- CaCo2GeP in I4mm: GGA-PBEsol electron-phonon resistivity at 300 K 21.1 uOhm cm